ScNi6Ge4 (R-3m), (10-11) surface; DFT (r2SCAN) (remark: on (10−11), with the saddle 0.49 eV below the gas); E<sub>a</sub>(CO<sub>2</sub>(g) dissociative adsorption, r2SCAN) 0.00 eV
Sn<sub>6</sub>Fe<sub>6</sub>Sc (#191), (10-10) face; DFT (r2SCAN) (remark: on the ScFe2Sn2 side of (10−10), with the saddle 1.13 eV below the gas); E<sub>a</sub>(CO<sub>2</sub>(g) dissociative adsorption, r2SCAN) 0.00 eV
SnZn<sub>2</sub>SiAs<sub>4</sub> (#82), (1 0 0) face; DFT (r2SCAN) (remark: on (100), C next to Sn and Zn, O to Sn); E<sub>a</sub>(CO<sub>2</sub>(g) dissociative adsorption, r2SCAN) 0.823 eV
Cu<sub>3</sub>Mg<sub>2</sub>Si (#194), (10-12) face; DFT (r2SCAN) (remark: on (10−12), with the saddle 0.05 eV below the gas); E<sub>a</sub>(CO<sub>2</sub>(g) dissociative adsorption, r2SCAN) 0.00 eV
zinc-blende GaSb (F-43m), (110) surface; DFT (r2SCAN) (remark: on (110), next to Ga); E<sub>a</sub>(CO<sub>2</sub>(g) dissociative adsorption, r2SCAN) 1.953 eV
Ni2Si (Pnma), (210) surface; DFT (r2SCAN) (remark: on (210), C nearest to Ni, O to Si); E<sub>a</sub>(CO<sub>2</sub>(g) dissociative adsorption, r2SCAN) 0.596 eV
W<sub>2</sub>TaB<sub>4</sub> (#71), (1 1 2) face; DFT (r2SCAN) (remark: on (112), C next to B, Ta and W, O to Ta); E<sub>a</sub>(CO<sub>2</sub>(g) dissociative adsorption, r2SCAN) 0.144 eV
Bi<sub>4</sub>SnIn<sub>4</sub> (#87), (3 0 1) face; DFT (r2SCAN) (remark: on (301), C nearest to Sn, O to In); E<sub>a</sub>(CO<sub>2</sub>(g) dissociative adsorption, r2SCAN) 1.429 eV
chalcopyrite CdGeAs<sub>2</sub>, (1 1 0) face; DFT (r2SCAN) (remark: on (110), C next to Ge, O to As and Cd); E<sub>a</sub>(CO<sub>2</sub>(g) dissociative adsorption, r2SCAN) 1.688 eV; r2SCAN E<sub>act</sub> for CO<sub>2</sub>_ads dissociation 1.88 eV; r2SCAN saddle-point energy for CO<sub>2</sub> dissociation 1.69 eV; r2SCAN final-state (FS) energy of CO<sub>2</sub> split into neighbouring adsorbates 1.64 eV
ErAu2 (I4/mmm), (110) surface; DFT (r2SCAN) (remark: on (110), next to Er); E<sub>a</sub>(CO<sub>2</sub>(g) dissociative adsorption, r2SCAN) 0.522 eV; r2SCAN E<sub>act</sub> for CO<sub>2</sub>_ads dissociation 1.00 eV; r2SCAN saddle-point energy for CO<sub>2</sub> dissociation 0.52 eV
CrB-type LaGa (Cmcm), (010) surface; DFT (r2SCAN) (remark: on (010), with the saddle 1.77 eV below the gas); E<sub>a</sub>(CO<sub>2</sub>(g) dissociative adsorption, r2SCAN) 0.00 eV
Sc2Ni6Ge (C2/m), (001) surface; DFT (r2SCAN) (remark: on (001), with the saddle 1.21 eV below the gas); E<sub>a</sub>(CO<sub>2</sub>(g) dissociative adsorption, r2SCAN) 0.00 eV
(101)-oriented Er3NiSn2 surface (Pnma); DFT (r2SCAN) (remark: on (101), with the saddle 3.49 eV below the gas); E<sub>a</sub>(CO<sub>2</sub>(g) dissociative adsorption, r2SCAN) 0.00 eV
Cu<sub>3</sub>LiSi (#63), (0 0 1) face; DFT (r2SCAN) (remark: on (001), C next to Cu, O to Li and Si); E<sub>a</sub>(CO<sub>2</sub>(g) dissociative adsorption, r2SCAN) 0.205 eV